DFT results

Q: What does DFT (PBEsol) give for La2TiTe (R-3m) (keeping the La2IrTe lattice)?
A: The density of states within about 0.2 eV of the Fermi energy is 1.462 states/eV per atom, the mean Fermi velocity ⟨vF⟩ is 2.192 10⁵ m/s, the DOS spin polarization near EF is 41.72 % and the largest atomic spin magnetic moment is 1.423 μ_B.

Task: estimate the hybrid DFT (HSE06) result for ordered Cd0.5Hg0.5Te (Pmc21).
Answer: a-axis lattice constant 4.643 Å, lattice constant b 8.017 Å, unit cell dimension c 7.604 Å, ρ 6.667 g/cm3, mean nearest-neighbor separation 2.840 Å and average bond length from Hg to its 4 closest atoms 2.844 Å

Q: What does rev-vdW-DF2 give for InGa3AlP5 (R3m)?
A: The conduction-band effective mass is 0.09 mₑ.

Task: estimate the HISS result for InScO2 (C2/m).
Answer: computed E_gap 0.00 eV

Task: estimate the PET-OMAD-S (machine-learned potential) result for LuPt3B (P4mm).
Answer: compression modulus 190 GPa

Q: What does DFT (PBEsol) give for HgPbS2 (Cm)?
A: The V/N is 28.1 Å³/atom.

Task: estimate the PET-OMAD-S (machine-learned potential) result for Y2LiSb4 (P-4m2).
Answer: formation energy per atom -0.75 eV atom⁻¹

Q: What does DFT (r2SCAN) give for PdCu4Sb (F-43m) (under 4 GPa pressure)?
A: The density of states within about 0.2 eV of the Fermi energy is 0.376 states/eV per atom.

Task: estimate the DFT (LDA) result for 2H-NbS2 (P63/mmc) (+4.5% [1-100]/[0001] shear strain).
Answer: density of states within about 0.2 eV of the Fermi energy 0.854 states/eV per atom, elastic strain energy 2.472 meV atom⁻¹ and tangential stress 0.942 GPa

Task: estimate the r2SCAN+rVV10 result for ScIn4N5 (I-4m2).
Answer: formation energy per atom -0.49 eV atom⁻¹

Q: What does DFT (LDA) give for In3AsS2 (Immm)?
A: The density of states within about 0.2 eV of the Fermi energy is 0.268 states/eV per atom.

Task: estimate the AM05 result for Nb2Pt (I4/mcm).
Answer: V/N 17.4 Å³/atom

Q: What does DFT (LDA) give for AuPO4 (I-4)?
A: The harmonic average of the effective mass of holes over crystal directions is 3.001 mₑ.

Task: estimate the DFT (PBEsol) result for Mn5Al (P4/mmm).
Answer: density of states within about 0.2 eV of the Fermi energy 1.298 states/eV per atom, DOS spin polarization near EF 45.44 %, Voigt–Reuss–Hill shear modulus 99.85 GPa, VRH Young's modulus 260.2 GPa, single-crystal elastic constant C11 290.4 GPa and single-crystal elastic constant C12 178.2 GPa

Task: estimate the DFT (r2SCAN) result for Ca3GeF2 (Cmcm) (keeping the Ca3SnF2 lattice) (remark: doubtful).
Answer: static dielectric constant 31.1

Task: estimate the DFT (PBEsol) result for CaAu3B (P-6m2).
Answer: compression modulus 114 GPa